Computed values

Hg5S4Te [P3m1] by Stillinger-Weber (force field) → elastic constant C44 19.08 GPa, Poisson's ratio (Hill average) 0.353, longitudinal speed of sound in a polycrystal 3.356 km/s, transverse speed of sound in a polycrystal 1.599 km/s, elastic Debye temperature 179.5 K
orthorhombic Ni2In3Sn [Fmm2] by DFT (r2SCAN) (remark: doubtful) → energy of mixing from NiIn2 and NiSn2 in the I4/mcm structure -9.643 meV/atom
monoclinic FeNi2Te4 [C2/m], +2% biaxial strain in the (001) plane by CHGNet 0.3.0 (machine-learned potential) → volume 20 Å³/atom
orthorhombic BN [Fmm2] by AFQMC → cohesive energy 6.778 eV/atom; vs experimental value: BN (zincblende, F-43m): cohesive energy 6.7 eV per atom